Computed values

SrPt₄P₆ (space group R3̄) | DFT-r2SCAN | energy of formation: -0.91 eV/atom
Ce₇In₃O₂ (space group I4/mmm), (001) slab | PET-MAD, on structures that it relaxed and DFT didn't (remark: on (001), next to Ce) | energy of N2's fragments side by side by a learned potential, which relaxed the structures: -3.80 eV
zinc-blende BeSe (space group F-43m) | HSE06+D3 | calculated band gap: 3.38 eV; vs experiment: band gap 4.0 eV
Sr₂Ca₃C₃P₂ (space group Pnma), (010) slab | DFT-r2SCAN (remark: on (010), N next to Ca and Sr, H to Ca, P and Sr) | barrier to splitting adsorbed NH3 in r2SCAN: 0.51 eV | transition-state energy for splitting NH3 in r2SCAN: -0.67 eV
Cd3SnSF6 (space group Pc) | r2SCAN+rVV10 | volume: 15.1 Å³/atom
Ca₅Mg₄(AsO₄)₆ (space group I4₁22) | DFT-r2SCAN | volume: 12.1 Å³/atom
Y₅Co₃ (space group Cmcm) | DFT-r2SCAN | net moment: 0.00 μB/atom
Sc₂CSe (space group P6₃/mmc) | DFT-r2SCAN | density: 4.59 g/cm³ | energy above competing phases: -64 meV/atom | cohesive energy: 5.93 eV/atom | states at Fermi level: 0.05 per eV per atom
Gd₂YMg₂Si₃O₁₁N (space group I4̄) | DFT-r2SCAN | density: 5.38 g/cm³
HgOS (space group R3̄m), (0001) slab | HSE06, as a correction to r2SCAN+rVV10 (remark: the crystal distorts in a learned potential) | ionisation energy by HSE06: 8.05 eV | electron affinity by HSE06: 5.12 eV
LaPt₄Hg (space group F4̄3m), (211) slab | DFT-r2SCAN | surface energy: 1.52 J/m2
Y₂AuAlO₅ (space group P31m) | DFT-r2SCAN | electrons' distance to the next band at their edge: 0.58 eV | holes' least distance to the next band, among the states near their edge: 0.00 eV | hole mass in the lightest direction: 0.74 mₑ | distance from the holes' edge to the other spin's: 0.00 eV | holes' distance to the next band at their edge: 0.76 eV